First-principles data

Formula & Symmetry & Theory & Result \\
\hline
MnAl2Se3S & P1, No. 1 & r²SCAN & conduction-band effective mass at 7° from [1−1−1] 1.5 m_e; effective mass of conduction electrons along a direction inclined 25° to the reciprocal lattice vector a* 2.4 m_e; conduction-band effective mass at 18° from [01−1] 5.1 m_e \\
Na3Cr(BO3)(PO4) & P2_1/m, No. 11 & r2SCAN+U & electron effective mass along b 1.4 m_e \\
CaZn3F8 & Cm, No. 8 & r²SCAN & effective electron mass at 13° to the a direction 0.55 m_e; electron effective mass perpendicular to that direction 0.52 m_e \\
Li2NiSiO4 & Pc, No. 7 & r2SCAN+U & effective mass of conduction electrons along a direction inclined 13° to the reciprocal lattice vector a* 7.5 m_e \\
Re2NS2Cl11 & C2/c, No. 15 & r2SCAN+rVV10 & electron effective mass at 15° from c* 11 m_e; effective electron mass at 15° to the a direction 30 m_e \\
C8H2ClIN2S2Se2 & Pc, No. 7 & r2SCAN+rVV10 & electron effective mass along b 3.1 m_e; effective electron mass at 11° to the a direction 12 m_e; electron effective mass at 11° from c* 39 m_e \\
Mg2SeS & P-4m2, No. 115 & r²SCAN & in-plane (ab) electron effective mass 0.29 m_e; m_e*[001] 0.27 m_e \\
DyHoCF2 & P3m1, No. 156 & r²SCAN & in-plane (ab) electron effective mass 0.46 m_e; m_e*[001] 0.85 m_e \\
Ca2MgAsP & Cmc2_1, No. 36 & r²SCAN & conduction-band effective mass along a 0.18 m_e; m_e*[001] 1.1 m_e; electron effective mass along b 1.1 m_e \\
LiAc2WO6 & P21/c & r2SCAN+U & electron effective mass along b 3.5 m_e; electron effective mass at 22° from c* 4.4 m_e; conduction-band effective mass at 13° from [10−1] 6.8 m_e \\
Bi7Ru3O18 & Cm, No. 8 & r²SCAN & electron effective mass along b 0.76 m_e; m_e*[001] 2.7 m_e \\
Ba(NH2)2 & I41/amd & r²SCAN & in-plane (ab) electron effective mass 0.51 m_e; m_e*[001] 0.47 m_e \\